{"compound": "beta-Si3N4", "space_group": "P63/m", "system": "O on N's site, charge -2, spin 1/2, on the N site with 3 Si at a mean 1.74 Å, about C1 symmetry, nucleus: N with 3 Si at 1.71 to 1.82 Å, 4.45 Å from the atom with the most spin", "method": "HSE06", "remark": "this charge is never the stable one", "principal ¹⁴N hyperfine value (smallest in size) [MHz]": 23.2, "principal ¹⁴N hyperfine value (middle in size) [MHz]": 23.5, "principal ¹⁴N hyperfine value (largest in size) [MHz]": 29.6, "core-polarization part of the isotropic ¹⁴N hyperfine coupling [MHz]": -1.54}
{"compound": "wurtzite gallium mononitride", "space_group": "P6_3mc", "system": "vacancy on the N sublattice, charge 0, spin 1/2, about Cs symmetry, nucleus: N with 4 Ga at 1.94 to 1.95 Å, 1.95 Å from the atom with the most spin", "method": "HSE06", "principal ¹⁴N hyperfine value (smallest in size) [MHz]": 28.0, "principal ¹⁴N hyperfine value (middle in size) [MHz]": 28.1, "principal ¹⁴N hyperfine value (largest in size) [MHz]": 36.9, "core-polarization part of the isotropic ¹⁴N hyperfine coupling [MHz]": -2.49}